DFT results

fluorine-assisted abstraction Si$_2$H$_6$* + F* → SiH$_3$SiH$_2$* + HF* on Mo(110) precovered with 7.1 F per nm², simulation cell of 1.12 nm² in the surface plane by rev-vdW-DF2 (remark: this method missed its lab check on clean surfaces' barriers; the layer rearranges into a higher form than its reference, and a lower one may exist; an adsorbed state may be short-lived; an adsorbate has partly split) => reverse barrier referenced to the products adsorbed separately 1.68 eV
the reaction H2O* → OH* + H* on Ru(0001) precovered with 11.8 O per nm², 1.02 nm² cell by rev-vdW-DF2 (remark: this method missed its lab check on clean surfaces' barriers) => reverse barrier referenced to the products adsorbed separately 0.52 eV, apparent activation energy relative to the gas-phase reactant 0.40 eV, difference in gas-referenced transition-state energy between the covered and clean surfaces (covered − clean) 0.21 eV
chlorine-assisted abstraction BH$_3$* + Cl* → BH$_2$* + HCl* on Rh(111) precovered with 4.0 Cl per nm², simulation cell of 1.01 nm² in the surface plane by r2SCAN+rVV10//rev-vdW-DF2 (remark: the same calculation in rev-vdW-DF2 missed its lab check on clean surfaces' barriers; an adsorbed state may be short-lived; only an estimate, as no saddle converged; the slab's lower magnetic state isn't used) => reverse barrier referenced to the products adsorbed separately 0.03 eV